Relaxed structures from a DFT study of the gas-phase abstraction HfF4 + SiCl3 → HfF3 + SiCl3F

They can include metastable forms and fragments. Learned potentials proposed many of the starting structures.

The products' complex (3 Cl, 4 F, 1 Hf and 1 Si atoms, doublet), relaxed in ωB97X-D3(BJ):
9
pbc="F F F"
Hf 0.429 -0.845 0.827
F 1.044 0.551 1.966
F -1.152 0.777 0.21
F -0.697 -1.828 1.987
F 1.969 -1.923 0.611
Cl -1.306 2.923 -1.713
Si -0.812 0.95 -1.42
Cl 1.289 0.925 -1.163
Cl -0.763 -1.53 -1.304

The reactants' complex (3 Cl, 4 F, 1 Hf and 1 Si atoms, doublet), relaxed in ωB97X-D3(BJ):
9
pbc="F F F"
Hf -1.23 -0.349 1.017
F -0.724 0.251 2.758
F -1.975 1.012 -0.094
F -2.731 -1.457 1.38
F -0.033 -1.609 0.157
Cl 1.153 1.14 0.447
Si 1.791 -0.002 -1.189
Cl 0.307 0.063 -2.572
Cl 3.441 0.95 -1.905
